DFT results

| formula | symmetry | system | theory | remark | result |
|---|---|---|---|---|---|
| Ce-substituted Hf₀.₅Zr₀.₅O₂ with the tetragonal P42/nmc structure and an Ce cation fraction of 37.5% | - | stress-free, one quasi-random Ce12Hf10Zr10O64 cell | HSE06 on r2SCAN+rVV10 geometries | not checked against measurements | theoretical Eg (counting any defect levels) 3.78 eV |
| uncovered (0001) face of ruthenium | - | surface Ru atom (bonded to H and 9 Ru; level with the adsorbate-free surface's top heavy atom; one of 2 alike) beside reacted SiH2 (split into SiH (on Ru) and H (on Ru)), coverage 0.99 per nm² | r2SCAN+rVV10 | other products may be lower | length of the Ru–H bond 1.96 Å; shortest Ru-Ru bond distance 2.58 Å; longest Ru–Ru bond length 2.73 Å |
| F⁺ fragment ion production via e⁻ + CF₃ → CF₂ + F⁺ + 2e⁻ in the gas phase | - | - | r2SCAN-D4//ωB97X-D3(BJ) | not checked against measurements | reaction threshold energy from thermochemistry at 0 K 21.50 eV |
| aqueous conversion of [Zn(NH3)(H2O)5]²⁺ (octahedral, singlet) to [Zn(NH3)(H2O)3]²⁺ (tetrahedral, singlet) | - | balanced by liquid water | PBE0-D3(BJ)/SMD//B3LYP-D4 with no outer waters | not checked against measurements | ΔG⦵ at 25 °C 13.9 kJ/mol |
| clean TiN(100) | - | dicarbonyl(methylcyclopentadienyl)(nitrosyl)molybdenum adsorbed on a full inhibitor layer of bis(dimethylamino)dimethylsilane (bound by SiMe2(NMe2)2 → SiC4H12N* + C2H6N*; 1.1 per nm²), 1.78 nm² cell | transition-state theory on optB88-vdW//r2SCAN+rVV10 | not checked against measurements; it binds more strongly between the inhibitors; with estimated vibrations | Arrhenius desorption activation energy of the intact molecule at 250 °C 1.35 eV; log10 of the first-order rate constant for molecular desorption in s⁻¹ at 150 °C 4.2; log10 of the first-order rate constant for molecular desorption in s⁻¹ at 250 °C 7.3; log10 of the first-order rate constant for molecular desorption in s⁻¹ at 350 °C 9.4 |
| amorphous indium-zinc oxide (1:3 In:Zn) | - | Zn atom (bonded to 5 O at 1.94 to 2.47 Å), defect-free, quenched sample 3 | r2SCAN with semicore states | such values missed their lab check; a learned potential made the glass | ⁶⁷Zn NMR quadrupolar coupling parameter C_Q -15.9 MHz |
| Si–Ge bond cleavage in Si(SiH₃)₂(OH)-GeH₃ (a cluster model of SiGe) by OH⁻ in aqueous solution | - | 3 further explicit waters, etchant at 1 mol/L, direct path with no adduct | LC-ωPBE-D3(BJ)/SMD//B3LYP-D4 | this method missed its lab check; ωB97M-V's barriers for Ge and SiGe are far above those from measured etch rates | Gibbs free energy barrier at 25 °C (largest rise from the reactants or any preceding minimum) 61.3 kJ/mol; log₁₀(k_TST/s⁻¹) per bond (25 °C, [etchant] = 1 M) 2.1 |
| one adsorbed N atom on an Mo(110) substrate | - | - | r2SCAN+rVV10 | - | d_min(adatom–Mo) at the saddle point of the lowest-energy hopping path 1.88 Å; height above the topmost atom of the clean surface at the saddle point of the lowest-barrier hop 1.27 Å; net Bader charge at the saddle point of the lowest-energy hopping path -1.18 e; magnitude of the adatom's Hirshfeld magnetic moment (spin only) at the easiest hop's transition state 0.00 μB |
| amorphous SiO₂ with 4.1 OH/nm² | - | full inhibitor layer of benzaldehyde (bound by benzaldehyde + H* → C7H7O*), 1.45 nm² cell, 3.4 molecules per nm² | r2SCAN+rVV10 | one patch of a glass that a learned potential made; the slab has a lower form; this layer may not form | absolute energy of the slab's highest occupied level (vs. vacuum) -5.74 eV; lowest unoccupied level of the slab relative to vacuum -1.31 eV |
| amorphous indium-zinc oxide (2:1 In:Zn) | - | O atom (neighbours In at 2.08 Å (which has 6 O), In at 2.10 Å (5 O), In at 2.14 Å (5 O); 2.88 Å from the defect) at an O vacancy (charge 0; the missing O was bonded to 3 In; nearest metals In at 1.6 Å, In at 2.0 Å, In at 2.3 Å, In at 3.6 Å and In at 3.6 Å) | DFT-r2SCAN | such values missed their lab check; a learned potential made the glass; it may ionize in a larger cell | C_Q (e²qQ/h) of ¹⁷O 5.68 MHz; quadrupolar asymmetry parameter ηQ 0.37 |
| 3C-gallium(III) phosphide | - | Ti_Ga center, charge +1, no free-carrier scattering | PBEsol (partly with r2SCAN force constants) + T-matrix and Boltzmann transport | the same calculation in r2SCAN missed its lab check on dopants that give free carriers; the defect's scattering is probably a little low; from a small supercell, whose images affect the defect strongly | lattice contribution to the thermal conductivity at room temperature with 1 × 10¹⁷ defects per cm³ 96.7 W/m·K; phononic thermal conductivity at room temperature with 1 × 10¹⁸ defects per cubic centimeter 94.3 W/m·K; lattice thermal conductivity at room temperature for a defect concentration of 1 × 10¹⁹ cm⁻³ 78.2 W/m·K; lattice thermal conductivity (LTC) with 1 × 10^20 defects/cm^3 at room temperature 41.2 W/m·K; lattice thermal conductivity (LTC) with 1 × 10^21 defects/cm^3 at room temperature 16.5 W/m·K |
| CH₃C(O)CHCHCHCH + O → CH₃C(O)CHCHCHC + OH reaction with all species adsorbed on Rh(211) | - | - | rev-vdW-DF2 | - | C-H bond length in the transition state (breaking bond) 1.34 Å; H–O distance in the transition state, forming bond 1.26 Å; imaginary frequency of the transition state (magnitude, rigid slab) 1455 cm-1; q_ads(TS), net Bader charge -1.14 e; zero-point energy correction to the forward activation energy -0.13 eV |
| zincite (zinc(II) oxide) | - | C_O-V_O associate, in the lowest form on its migration path | DFT-r2SCAN | a rival form or path lies close; not checked against measurements | lowest eigenvalue of the elastic dipole tensor in charge state 0 (positive for lattice expansion) -3.2 eV; P2 (q = 0), elastic dipole tensor eigenvalue with P1 ≤ P2 ≤ P3 (positive for expansion) 7.7 eV; highest principal component of the elastic dipole tensor, P_max (charge state 0, positive for expansion of the host) 9.4 eV |
| cubic yttrium(III) oxide | - | N_O center, charge +2, spin 1/2, about C1 symmetry, nucleus: N with 1 O at 1.38 Å and 3 Y at 2.30 to 2.58 Å, part of the defect and with the most spin | DFT-HSE06 | - | net p-electron spin within the atom's projector augmented-wave sphere 0.445 electrons |
| nitrogen incorporated in place of oxygen in an amorphous InGaZnO₄ network quenched at 3 kelvin per picosecond | - | at an O site originally bonded to Ga at 1.85 Å, Zn at 1.97 Å, Zn at 2.14 Å, In at 2.21 Å | DD-PBE0 | a learned potential made the glass; not checked against measurements, and a related check on crystals missed; a single hole may be bound too weakly; one site in one model | Ec − ε(0/1−) 1.37 eV; ε(0/1−) − Ev 2.11 eV |
| N DB with two Al back bonds and one Ga back bond near the Si₃N₄/Al₀.₂₅Ga₀.₇₅N interfaces on the polar faces | - | 1.0 Å into the Al0.25Ga0.75N from interface 2, the N face, (000-1), of Al0.25Ga0.75N against Si3N4 | DFT-HSE06 | one site in one model; this method failed its lab check on Si and SiC | vertical charge transition level above the Al₀.₂₅Ga₀.₇₅N VBM (charge 0 → -1) 2.22 eV; energy gained by relaxing the defect in charge state -1 from the geometry of charge state 0 0.78 eV; vertical charge transition level above the Al₀.₂₅Ga₀.₇₅N VBM (charge -1 → 0) 0.82 eV; energy gained by relaxing the defect in charge state 0 from the geometry of charge state -1 0.62 eV; 1D configuration coordinate offset ΔQ, charge states 0/-1 1.7 amu^½ Å |
| *Al(CH₃)₂Cl → *Al(CH₃)₂ + *Cl over Cu(111) | - | - | harmonic transition-state theory on RPBE//rev-vdW-DF2 | - | 200 °C forward rate constant, log10(k/s⁻¹) 10.8; 300 °C forward rate constant, log10(k/s⁻¹) 11.3; 400 °C forward rate constant, log10(k/s⁻¹) 11.7; common logarithm of the rate constant of the back reaction in s⁻¹ per site, at 300 °C and unit coverages 12.1; reactive sticking coefficient at 300 °C (log10) -6.2 |
| Ca₅Pt₂ | C2/c | r2SCAN structure, axes b < c < a | r2SCAN + Boltzmann transport with a constant relaxation time | this method missed its lab check on Hall coefficients for a constant mean free path | direction-averaged ordinary low-field Hall coefficient RH at 295 K (negative for electrons) -2.83 ×10⁻¹⁰ m³/C |
| a-InGaZnO (In:Ga:Zn = 4:2:3) | - | O atom (bonded to 2 In and 2 Zn; 2.58 Å from the defect) at an O vacancy holding two H (charge 0; as two H on metals; the missing O was bonded to 3 In; nearest metals In at 1.9 Å, In at 2.2 Å, In at 2.3 Å, Zn at 2.9 Å and Zn at 3.2 Å) | DFT-r2SCAN | such values missed their lab check; a learned potential made the glass | C_Q (e²qQ/h) of ¹⁷O 1.99 MHz; quadrupolar asymmetry parameter ηQ 0.43 |
| Al(111) (fcc)/RuAl(110) (CsCl-type) contact | - | listed from the bottom up, matched at 13:7 surface cells, strained by up to 1.2%, close-packed rows parallel | DFT-r2SCAN | an idealized interface | areal Bader charge density of the bottom Al 10.6 e/nm²; net charge per unit area of the upper RuAl from Bader analysis -10.6 e/nm² |
| a free-standing (101) film of 6 cation layers cut from tetragonal (P42/nmc) ZrO2 | - | indexed on a 3.6 × 3.6 × 5.2 Å cell, bare, doped with 1 Sr for Zr and 1 O vacancy per 45 Å² cell, dopants in the outermost cation layer | PBEsol on r2SCAN+rVV10 geometries | not checked against measurements | solution energy E_sol referenced to NaCl-type SrO and monoclinic ZrO₂ -1.745 eV per Sr; change in the vacuum level difference across the slab relative to the undoped slab (surface closer to the dopants minus surface farther away) -0.78 eV |
| alpha-aluminium oxide | - | N_O-V_Al associate, charge -1, spin 1/2, about C1 symmetry, nucleus: N with 1 O at 1.42 Å and 2 Al at 2.00 to 2.01 Å, part of the defect and with the most spin | DFT-HSE06 | - | net p-electron spin within the atom's projector augmented-wave sphere 0.566 electrons |
| one Pb atom on free-standing monolayer h-BN with a single B vacancy | - | - | rev-vdW-DF2 on r2SCAN+rVV10 geometries | not checked against measurements; leaving the opening costs more | barrier to cross the sheet from its landing position 4.57 eV |
| coincidence interface of Al-terminated θ-CuAl2(001) with Ti(0001) | - | matched at 3:15 surface cells, rotated by 15°, Ti strained by 0.1% and -3.6% | DFT-PBEsol | the same calculation in r2SCAN missed its lab check; an idealized interface; the partner is strained, as a thick film wouldn't be; the partner has distorted; the interface was relaxed in a higher electronic state; its electronic or magnetic state is unsure | work of adhesion per unit area 3.40 J/m2; work of separation for cleavage at the interface, each surface retaining its interfacial atoms 3.40 J/m2 |
| a-InGaZnO (In:Ga:Zn = 2:1:2) | - | O atom (bonded to 2 In and 1 Zn; to 3 In and 1 Zn without the defect; 3.14 Å from the defect) at interstitial H (charge -1; as H on metal; nearest metals Zn at 1.6 Å, In at 2.1 Å, Zn at 2.5 Å, Ga at 2.5 Å and Zn at 3.2 Å) | DFT-r2SCAN | not checked against measurements; a learned potential made the glass; usually not the lowest form at this charge; includes a lasting rearrangement of the glass; without the cell's charged background, about 0.2 eV higher per unit of positive charge; with the core hole its sign may differ | O 1s binding energy shift in the initial-state approximation, relative to the O mean in the pristine film -0.61 eV; change in the atom's initial-state O 1s binding energy on introducing the defect -0.27 eV |
| otherwise H-terminated Si(110) | - | reaction PH3(g) → PH2* + H* (dissociative adsorption; PH2 goes to the Si atom and H to the Ge atom) at two bonded surface atoms (bare Si and bare Ge), 1.25 nm² cell | rev-vdW-DF2//r2SCAN+rVV10 | r2SCAN+rVV10 missed its lab check on barriers | surface reaction barrier from the adsorbed reactant, E_act 0.72 eV; relative energy of the transition state (zero = separated reactants) -0.22 eV; reverse activation barrier Ea(rev) 1.48 eV |
| reaction Zr(N(CH3)2)(Cp)* → Zr(N(CH3)2)* + (Cp)* on Si-terminated ZrSi2(021) (axes c < a < b) | - | - | RPBE//rev-vdW-DF2 | this method puts whole depositions too far uphill | energy of reaction with all species adsorbed separately 0.71 eV |
| amorphous In-Ga-Zn oxide (In:Ga:Zn = 3:1:2) | - | Zn atom (bonded to 4 O; 3.35 Å from the defect) at interstitial H (charge -1; as H on metal; nearest metals Ga at 1.6 Å, In at 2.2 Å, Zn at 3.2 Å, Zn at 3.3 Å and Zn at 3.3 Å) | DFT-r2SCAN | such values missed their lab check; a learned potential made the glass; usually not the lowest form at this charge | ⁶⁷Zn NMR quadrupolar coupling parameter C_Q 22.6 MHz; quadrupolar asymmetry parameter ηQ 0.51 |
| gas-phase reaction SiH3(NEtMe) → SiH2 + HNEtMe | - | - | CCSD(T)//PBE0-D3(BJ) | not checked against measurements | ΔH‡ (298 K), one step 273.8 kJ/mol |
| aqueous cleavage of the Si-B bond of SiH2(OH)-BH3⁻ (a cluster model of boron-doped silicon) by OH⁻ | - | 3 further explicit waters, etchant at 1 mol/L, direct path with no adduct | r2SCAN-D4/SMD//B3LYP-D4 | this method missed its lab check; continuum solvation is poor at so high a charge | Gibbs free energy barrier at 25 °C (largest rise from the reactants or any preceding minimum) 135.9 kJ/mol; log₁₀(k_TST/s⁻¹) per bond (25 °C, [etchant] = 1 M) -11.0 |
| *HCN → *CN + *H over Ni(111) | - | - | harmonic transition-state theory on rev-vdW-DF2 | this method missed its lab check on barriers | 200 °C forward rate constant, log10(k/s⁻¹) 3.8; 300 °C forward rate constant, log10(k/s⁻¹) 5.6; 400 °C forward rate constant, log10(k/s⁻¹) 6.9; common logarithm of the rate constant of the back reaction in s⁻¹ per site, at 300 °C and unit coverages 5.2; reactive sticking coefficient at 300 °C (log10) 0.0 |
| one Y atom on free-standing graphene with a trivacancy | - | - | rev-vdW-DF2 on r2SCAN+rVV10 geometries | not checked against measurements; leaving the opening costs more | barrier to cross the sheet from its landing position 0.69 eV |